CsRbAg6Te2S2 (Cm) by HSE06 -> elastic-constant Debye temperature TD 102.0 K
monoclinic Hg3Cd4Te7 (C2) by r2SCAN -> unit cell dimension a 6.568 Å, unit cell dimension b 45.88 Å, unit-cell edge length c 4.645 Å
orthorhombic Ni3K2Se4 (Fddd) by r2SCAN -> mean atomic volume 23.3 Å3/atom
tetragonal Sc3Cu3SiSe8 (P-4) by PBEsol (remark: doubtful) -> hole eff. mass (directional harmonic avg.) 2.342 m_e
YVO3 (Pnma), As substituting for O (4-fold site), 1 in 24 by r2SCAN -> M_tot per cell 15 μ_B, maximum atom-resolved spin moment 1.602 μ_B
InGa3S4 (R3m), neutral In vacancy, 32-atom cell by r²SCAN+D3(BJ) -> mean radial shift ⟨Δr⟩ of the defect's first neighbours (negative if inward) 0.157 Å, maximum change in position of a host atom 1.326 Å
rhombohedral Tl2LaNaI6 (R3), Cd_{Na} defect, 1/4 substitution by r2SCAN -> unit cell dimension a 8.540 Å, unit-cell edge length c 21.77 Å, mean dopant-site bond length (CN = 6) 3.224 Å, lattice volume change on a per-atom basis 0.076 %
Sc3Cu2Al7 (C2/m), Sn substituting for Al (6-fold site), 1 in 21 by MACE-MPA-0 (machine-learned potential) -> substitution energy E_sub 0.68 eV
hexagonal Rh2Cr (P63/mmc), (0001) facet, 6.4 Å thick film by SCAN+rVV10 (remark: doubtful) -> E_vac − EF 4.79 eV
orthorhombic Fe2SrNAs (Cmcm), (100) facet, 7.7 Å thick film by HSE12s -> maximum atom-resolved spin moment 3.107 μ_B
orthorhombic MgSr2Sb2 (Cmc21), (110) facet, 9.2 Å thick film by r2SCAN -> E_vac − E_CBM 2.09 eV
tetragonal Cu2ZrCa (P4/mmm), neutral Ca_{Zr} defect, supercell size: 32 atoms, reference: pure elements by PET-MAD-S 1.6 (machine-learned potential) -> defect formation energy 0.45 eV
6R-TaS2 (R3m), Pb_{Ta} defect (site 2 of 2), 1/8 substitution by r²SCAN+rVV10 -> density of electronic states g(E) within roughly 0.4 eV on either side of the Fermi level 0.403 states/eV per atom
tetragonal CuAsO4 (I-4), Zn_{Cu} defect, 1/4 substitution by PET-OMat-S (machine-learned potential) -> substitution energy E_sub -1.20 eV
LaYNiCu (Amm2), (010) surface, 3.8 Å film by HSE06 (remark: doubtful: it includes the strain energy of another functional's geometry) -> surface formation energy 1.01 J/m^2
cubic SrSiO3 (Pm-3m), Hf_{Sr} defect, 1/8 substitution by revTPSS (remark: doubtful) -> M_tot per cell 0.221 μ_B, maximum atom-resolved spin moment 0.022 μ_B
InSbSe3, neutral Sb vacancy in a sheet, 35-atom cell by TM (remark: doubtful) -> E_vac − EF 5.59 eV
trigonal ZnBaO2 (P3121) by PBEsol -> compression modulus 93 GPa
cubic Co7Ti4Ge6 (Im-3m), Zr_{Ti} defect, 1/8 substitution by PBEsol -> substitution energy E_sub -0.32 eV
MgNi6Ge6 (P6/mmm) by r2SCAN -> calculated energy gap 0.00 eV
Ba2AgSi (R3m), (11-20) surface, 4.6 Å film by HSEsol (remark: doubtful: it includes the strain energy of another functional's geometry) -> surface formation energy 0.56 J/m^2
zircon-type VHoO4, (110) facet, 5.0 Å thick film by HSE06 -> E_vac − E_CBM 3.92 eV
trigonal In8P3As5 (P3m1), Hg_{In} defect (site 3 of 8), 1/24 substitution by HSE06 (remark: doubtful: it includes the strain energy of another functional's geometry) -> substitution energy E_sub 1.53 eV
K2SnHfSe4 (P2/m), In substituting for Sn, 1 in 4 by vdW-DF-cx -> calculated largest Eg near the Fermi energy 0.446 eV, calculated E_gap (HOMO-LUMO) 0.000 eV